Calculated properties

crystal	space group	system	theory	result
tetragonal W₃Si₂	P4/mbm	-	SG4	second-order elastic constant C33 339.0 GPa; second-order elastic constant C44 168.6 GPa; Poisson's ratio νH in the Hill approximation 0.350; polycrystalline longitudinal sound velocity 5.241 km s⁻¹; S-wave velocity of the polycrystalline material 2.515 km s⁻¹; Debye temperature (elastic) 347.7 K
hexagonal ScZrC₄	P6/mmm	-	HSE06	second-order elastic constant C33 330.4 GPa; second-order elastic constant C44 135.3 GPa; Poisson's ratio νH in the Hill approximation 0.302; polycrystalline longitudinal sound velocity 8.573 km s⁻¹; S-wave velocity of the polycrystalline material 4.569 km s⁻¹; Debye temperature (elastic) 741.3 K
tetragonal Ag₅Eu₄Sr	P4/mmm	-	PBEsol	second-order elastic constant C33 57.51 GPa; second-order elastic constant C44 23.38 GPa; maximum atom-resolved spin moment 6.868 μ_B; Poisson's ratio νH in the Hill approximation 0.306; polycrystalline longitudinal sound velocity 2.903 km s⁻¹; S-wave velocity of the polycrystalline material 1.536 km s⁻¹
CdGaBiSe	R3m	-	r²SCAN	second-order elastic constant C33 89.08 GPa; second-order elastic constant C44 16.97 GPa; Poisson's ratio νH in the Hill approximation 0.307; polycrystalline longitudinal sound velocity 3.390 km s⁻¹; S-wave velocity of the polycrystalline material 1.790 km s⁻¹; Debye temperature (elastic) 190.8 K
Nb3MoN2	P3m1	-	HSE06	second-order elastic constant C33 443.9 GPa; second-order elastic constant C44 92.16 GPa; Poisson's ratio νH in the Hill approximation 0.311; polycrystalline longitudinal sound velocity 7.042 km s⁻¹; S-wave velocity of the polycrystalline material 3.687 km s⁻¹; Debye temperature (elastic) 520.5 K
Pd5Pt	P-62m	on the lattice of Pd5Ni	r²SCAN	second-order elastic constant C33 352.8 GPa; second-order elastic constant C44 35.57 GPa; Poisson's ratio νH in the Hill approximation 0.417; polycrystalline longitudinal sound velocity 4.645 km s⁻¹; S-wave velocity of the polycrystalline material 1.753 km s⁻¹; Debye temperature (elastic) 243.2 K
tetragonal AuPd₅	P4/mmm	-	PBEsol	second-order elastic constant C33 232.4 GPa; second-order elastic constant C44 78.16 GPa; Poisson's ratio νH in the Hill approximation 0.383; polycrystalline longitudinal sound velocity 4.454 km s⁻¹; S-wave velocity of the polycrystalline material 1.938 km s⁻¹; Debye temperature (elastic) 264.7 K
tetragonal Mo₄UC₄	I4/m	-	PBEsol	second-order elastic constant C33 415.9 GPa; second-order elastic constant C44 150.2 GPa; Poisson's ratio νH in the Hill approximation 0.278; polycrystalline longitudinal sound velocity 6.353 km s⁻¹; S-wave velocity of the polycrystalline material 3.526 km s⁻¹; Debye temperature (elastic) 512.7 K
SrCu2SnSb2	P-3m1	-	r²SCAN	second-order elastic constant C33 62.35 GPa; second-order elastic constant C44 26.71 GPa; Poisson's ratio νH in the Hill approximation 0.304; polycrystalline longitudinal sound velocity 3.722 km s⁻¹; S-wave velocity of the polycrystalline material 1.974 km s⁻¹; Debye temperature (elastic) 225.1 K
tetragonal AlAuTe₂	I-42d	-	PBEsol	second-order elastic constant C33 72.21 GPa; second-order elastic constant C44 26.93 GPa; Poisson's ratio νH in the Hill approximation 0.344; polycrystalline longitudinal sound velocity 3.519 km s⁻¹; S-wave velocity of the polycrystalline material 1.717 km s⁻¹; Debye temperature (elastic) 185.9 K
rhombohedral Ba₂SbBr	R-3m	using the Ba₂BiBr cell parameters	PBEsol	second-order elastic constant C33 21.80 GPa; second-order elastic constant C44 14.50 GPa; Poisson's ratio νH in the Hill approximation 0.256; polycrystalline longitudinal sound velocity 2.766 km s⁻¹; S-wave velocity of the polycrystalline material 1.584 km s⁻¹; Debye temperature (elastic) 151.6 K
MoCr3Al2C2	P3m1	-	PBEsol	second-order elastic constant C33 373.5 GPa; second-order elastic constant C44 144.4 GPa; Poisson's ratio νH in the Hill approximation 0.220; polycrystalline longitudinal sound velocity 8.046 km s⁻¹; S-wave velocity of the polycrystalline material 4.819 km s⁻¹; Debye temperature (elastic) 705.7 K
AlBP2	R3m	-	r²SCAN	second-order elastic constant C33 292.6 GPa; second-order elastic constant C44 60.73 GPa; Poisson's ratio νH in the Hill approximation 0.227; HV (empirical estimate) 11.28 GPa; polycrystalline longitudinal sound velocity 9.022 km s⁻¹; S-wave velocity of the polycrystalline material 5.361 km s⁻¹
trigonal PtZnF₆	P-31c	-	PBEsol	second-order elastic constant C33 93.91 GPa; second-order elastic constant C44 39.18 GPa; Poisson's ratio νH in the Hill approximation 0.264; polycrystalline longitudinal sound velocity 3.579 km s⁻¹; S-wave velocity of the polycrystalline material 2.026 km s⁻¹; Debye temperature (elastic) 291.1 K
tetragonal Na₂BrI	P4/mmm	-	LDA	second-order elastic constant C33 50.20 GPa; second-order elastic constant C44 8.19 GPa; Poisson's ratio νH in the Hill approximation 0.279; polycrystalline longitudinal sound velocity 3.213 km s⁻¹; S-wave velocity of the polycrystalline material 1.779 km s⁻¹; Debye temperature (elastic) 194.8 K
hexagonal AlNb₂TiC₂	P6₃/mmc	using the TiMo₂AlC₂ cell parameters	PBEsol	second-order elastic constant C33 448.6 GPa; second-order elastic constant C44 193.9 GPa; Poisson's ratio νH in the Hill approximation 0.246; polycrystalline longitudinal sound velocity 8.727 km s⁻¹; S-wave velocity of the polycrystalline material 5.065 km s⁻¹; Debye temperature (elastic) 733.5 K
rhombohedral La₃Te₄	R-3m	using the La₃Se₄ cell parameters	r2SCAN+rVV10	second-order elastic constant C33 103.4 GPa; second-order elastic constant C44 36.84 GPa; Poisson's ratio νH in the Hill approximation 0.380
trigonal BaSiV₂O₈	P-3m1	-	PBEsol	second-order elastic constant C33 105.6 GPa; second-order elastic constant C44 41.29 GPa; Poisson's ratio νH in the Hill approximation 0.279; polycrystalline longitudinal sound velocity 6.171 km s⁻¹; S-wave velocity of the polycrystalline material 3.416 km s⁻¹; Debye temperature (elastic) 468.5 K
trigonal AlB₂NSb₂	P3m1	-	r²SCAN	second-order elastic constant C33 269.8 GPa; second-order elastic constant C44 58.63 GPa; Poisson's ratio νH in the Hill approximation 0.218; polycrystalline longitudinal sound velocity 6.365 km s⁻¹; S-wave velocity of the polycrystalline material 3.822 km s⁻¹; Debye temperature (elastic) 501.3 K
trigonal Co₃MoSi₅	P3m1	-	r²SCAN	second-order elastic constant C33 341.2 GPa; second-order elastic constant C44 92.44 GPa; Poisson's ratio νH in the Hill approximation 0.297; polycrystalline longitudinal sound velocity 7.511 km s⁻¹; S-wave velocity of the polycrystalline material 4.039 km s⁻¹; Debye temperature (elastic) 570.1 K
chalcopyrite lithium indium ditelluride	-	-	PBEsol	second-order elastic constant C33 38.31 GPa; second-order elastic constant C44 14.82 GPa; Poisson's ratio νH in the Hill approximation 0.324; polycrystalline longitudinal sound velocity 2.867 km s⁻¹; S-wave velocity of the polycrystalline material 1.462 km s⁻¹; Debye temperature (elastic) 153.0 K
tetragonal Al₂Ir₂La	I4/mmm	-	PBEsol	second-order elastic constant C33 183.0 GPa; second-order elastic constant C44 49.37 GPa; Poisson's ratio νH in the Hill approximation 0.308; polycrystalline longitudinal sound velocity 4.406 km s⁻¹; S-wave velocity of the polycrystalline material 2.322 km s⁻¹; Debye temperature (elastic) 291.7 K
V2GaSi	P63/mmc	-	r²SCAN	second-order elastic constant C33 199.1 GPa; second-order elastic constant C44 128.0 GPa; Poisson's ratio νH in the Hill approximation 0.337
beta-Cr2N	P-31m	-	PBEsol	second-order elastic constant C33 446.8 GPa; second-order elastic constant C44 183.2 GPa; Poisson's ratio νH in the Hill approximation 0.286; polycrystalline longitudinal sound velocity 8.667 km s⁻¹; S-wave velocity of the polycrystalline material 4.741 km s⁻¹; Debye temperature (elastic) 747.3 K
Sb6MoO12	R-3	-	r²SCAN	second-order elastic constant C33 94.17 GPa; second-order elastic constant C44 14.26 GPa; Poisson's ratio νH in the Hill approximation 0.257; polycrystalline longitudinal sound velocity 2.739 km s⁻¹; S-wave velocity of the polycrystalline material 1.567 km s⁻¹; Debye temperature (elastic) 204.4 K
tetragonal RhLa₃Te₂	I4/mmm	-	HSE06	second-order elastic constant C33 121.1 GPa; second-order elastic constant C44 22.86 GPa; Poisson's ratio νH in the Hill approximation 0.285; polycrystalline longitudinal sound velocity 3.667 km s⁻¹; S-wave velocity of the polycrystalline material 2.012 km s⁻¹; Debye temperature (elastic) 210.4 K
PbAl2S4	I422	-	vdW-DF2	second-order elastic constant C33 106.7 GPa; second-order elastic constant C44 19.13 GPa; Poisson's ratio νH in the Hill approximation 0.281; polycrystalline longitudinal sound velocity 4.095 km s⁻¹; S-wave velocity of the polycrystalline material 2.258 km s⁻¹; Debye temperature (elastic) 254.9 K
trigonal NbSn₂TiTe₈	P3m1	-	rVV10	second-order elastic constant C33 40.31 GPa; second-order elastic constant C44 9.30 GPa; Poisson's ratio νH in the Hill approximation 0.332
hexagonal SnCuLa₃S₇	P6₃	-	PBEsol	second-order elastic constant C33 83.30 GPa; second-order elastic constant C44 33.48 GPa; Poisson's ratio νH in the Hill approximation 0.283; polycrystalline longitudinal sound velocity 4.558 km s⁻¹; S-wave velocity of the polycrystalline material 2.508 km s⁻¹; Debye temperature (elastic) 294.6 K
trigonal SnMgCl₆	P312	-	PBEsol+D3	second-order elastic constant C33 72.18 GPa; second-order elastic constant C44 24.28 GPa; Poisson's ratio νH in the Hill approximation 0.281; polycrystalline longitudinal sound velocity 4.704 km s⁻¹; S-wave velocity of the polycrystalline material 2.596 km s⁻¹; Debye temperature (elastic) 305.5 K
tetragonal Ba₄SbAsBr₂	I-4m2	-	PBEsol	second-order elastic constant C33 45.29 GPa; second-order elastic constant C44 10.08 GPa; Poisson's ratio νH in the Hill approximation 0.252; polycrystalline longitudinal sound velocity 3.144 km s⁻¹; S-wave velocity of the polycrystalline material 1.810 km s⁻¹; Debye temperature (elastic) 176.8 K
rhombohedral Nb₂W₃Ta₂	R-3m	-	r²SCAN	second-order elastic constant C33 293.8 GPa; second-order elastic constant C44 73.30 GPa; Poisson's ratio νH in the Hill approximation 0.384; polycrystalline longitudinal sound velocity 4.559 km s⁻¹; S-wave velocity of the polycrystalline material 1.977 km s⁻¹; Debye temperature (elastic) 258.9 K